{"compound": "Ga₆RuNiBa₂", "space_group": "R3̄m", "method": "r²SCAN", "elastic stiffness C11 [GPa]": 125, "elastic stiffness C12 [GPa]": 55.3, "elastic stiffness C13 [GPa]": 50.8, "elastic stiffness C33 [GPa]": 119, "elastic stiffness C44 [GPa]": 56.1, "elastic stiffness C14 [GPa]": -19.8}
{"compound": "Sn₅Co₆Dy₃", "space_group": "Immm", "method": "r²SCAN", "elastic stiffness C11 [GPa]": 188, "elastic stiffness C12 [GPa]": 69.3, "elastic stiffness C13 [GPa]": 76.7, "elastic stiffness C22 [GPa]": 161, "elastic stiffness C23 [GPa]": 61.0, "elastic stiffness C33 [GPa]": 164}
{"compound": "Ba2ScGaSe5", "space_group": "Cmc21", "method": "r2SCAN+rVV10", "elastic stiffness C44 [GPa]": 16.4, "elastic stiffness C55 [GPa]": 37.2, "elastic stiffness C66 [GPa]": 28.3}
{"compound": "Mg6Pt5Cu", "space_group": "P2/m", "method": "r²SCAN", "elastic stiffness C11 [GPa]": 221, "elastic stiffness C12 [GPa]": 89.4, "elastic stiffness C13 [GPa]": 60.2, "elastic stiffness C22 [GPa]": 214, "elastic stiffness C23 [GPa]": 80.6, "elastic stiffness C33 [GPa]": 223}